Compound; Case; Functional; Remark; q(EF = E_VBM), a-InGaZnO4 [e]; q at EF = E_CBM of amorphous InGaZnO4 [e]
oxygen-vacancy–hydrogen complex near the amorphous SiO2/amorphous InGaZnO4 interface (model no. 2); 1.8 Å into the amorphous SiO2 from interface 2; HISS; "one site in one model; shallow levels aren't counted; the passivant doesn't stay bonded at the defect; includes a wider rearrangement of the stack; its depth differs with its charge"; 3; 1
defect complex of an oxygen vacancy and an added nitrogen atom near the a-Al2O3/a-InGaZnO4 heterointerface; 1.4 Å into the amorphous Al2O3 from interface 2; DFT (r2SCAN); "one site in one model; shallow levels aren't counted; a charge that is stable in HSE06 wasn't tried in r2SCAN"; 0.00; -1